DFT results

At the r2SCAN+D3(BJ) level, a 2D form of TaHfS2Se2 (Cm, #8) (2 layers) (remark: doubtful) shows a work function of 4.96 eV.

At the PET-OMat-S (machine-learned potential) level, Zn2Pb3S2Te3 (Cm, #8) shows a V/N of 32.5 Å^3/atom.

At the DFT-r2SCAN level, La4AsTe3(10-10) surface (R-3m, #166) (3.8 Å film) shows an E_surf of 0.88 J/m².

According to DFT-HSE06, ZnMn2C(11-20) surface (R-3m, #166) (8.4 Å film) has a DOS near EF (about ±0.2 eV) of 0.347 states/eV per atom, a spin polarization near the Fermi level of -25.05 % and a largest single-site spin moment (m_max) of 3.310 Bohr magnetons.

At the r2SCAN+D3(BJ) level, VNbB(001) surface (I4/mmm, #139) (19.5 Å film) shows a DOS near EF (about ±0.2 eV) of 0.643 states/eV per atom.

According to DFT-PBEsol, RuBaO4F (C2/m, #12) has a theoretical largest eigenvalue gap in the neighborhood of the Fermi level of 1.877 eV and a theoretical highest occupied to lowest unoccupied eigenvalue gap of 0.000 eV.

According to rVV10, a 2D form of MoWS2Te2 (Pm, #6) (3 layers) (remark: doubtful: the gap is so narrow that the bands may be crossed or inverted) has a theoretical minimum direct band gap of 0.200 eV.

According to HISS, substitutional Cu on the Pd site in Pd2P (Fm-3m, #225) (1 in 16) has a DOS near EF (about ±0.4 eV) of 0.448 states/eV per atom.

At the DFT (LDA) level, Ni3Ge2 (P2/c) shows a DOS near EF (about ±0.4 eV) of 0.505 states/eV per atom.

According to DFT-PBEsol, cesium lead bromide(100) surface (Cmcm, #63) (6.7 Å film) has a theoretical VBM–CBM gap of 1.70 eV.

According to DFT-PBEsol, TaTi2Ni3Al18 (C2) has an enthalpy of formation of -0.28 eV atom⁻¹.

According to DFT-r2SCAN, a slab model of the (001) surface of AlIrMo (about 11 Å thick ({10-10} on the underlying hexagonal axes), with Cu for the outermost Al) has a DOS near EF (about ±0.2 eV) of 0.796 states/eV per atom.

According to DFT-PBEsol, Au2Pt(11-20) surface (P-3m1, #164) (5.7 Å film) has a DOS near EF (about ±0.2 eV) of 0.604 states/eV per atom.

According to DFT-r2SCAN, substitutional Cl on the Te site (site 5 of 7) in Cd8SeTe7 (R3m, #160) (14.3% Cl) has a lattice parameter a of 4.610 Å, a c-axis lattice parameter of 89.29 Å, a mean distance between the dopant and its 4 nearest neighbours of 2.768 Å and a per-atom volume change ΔV/V0 of -0.523 %.

At the DFT (LDA) level, the (100) surface of LaIrAuGa2 (P4/nmm) (8.6 Å film) shows a work function of 3.90 eV.

According to r2SCAN+SOC, AlCuPt2 (P4/mmm, #123) has a DOS near EF (about ±0.4 eV) of 0.211 states/eV per atom.

According to DFT-r2SCAN, NiCo3(111) surface (Pm-3m, #221) (4.0 Å film) (remark: doubtful) has a net magnetization of 1.66 μB per atom.

According to DFT-PBEsol, a neutral Pd vacancy (site 3 of 3) in Sr2Pd4GeAs3 (P-4m2) (30-atom cell) has a DOS near EF (about ±0.4 eV) of 0.513 states/eV per atom.

According to r2SCAN+SOC, substitutional Zr on the Nb site in VNbGe2Sb2 (P4mm, #99) (1 in 4) has a DOS near EF (about ±0.4 eV) of 0.314 states/eV per atom.

At the DFT-r2SCAN level, LiScZrCoCu2Al3 (Pm) shows a volumetric mass density of 4.816 g/cc, a mean NN distance of 2.526 Å, a lattice parameter a of 6.336 Å, a lattice constant b of 3.903 Å, a c-axis lattice parameter of 6.414 Å and a cell angle beta (conventional cell) of 116.9 deg.

According to DFT-r2SCAN, Pt7MnGe2(100) surface (I4/mmm, #139) (5.9 Å film) has a work function of 5.06 eV.

At the DFT-HSE06 level, Zn2ZrMg(110) surface (P4/mmm, #123) (10.9 Å film) shows a theoretical VBM–CBM gap of 0.00 eV.

At the DFT-HSE06 level, SnCoTi4(101) surface (P4/mcc, #124) (4.0 Å film) (remark: doubtful: it includes the strain energy of another functional's geometry) shows an E_surf of 1.60 J/m².

At the DFT-PBEsol level, Ni2CoFe2(0001) surface (R-3m, #166) (10.1 Å film) shows a work function of 5.03 eV.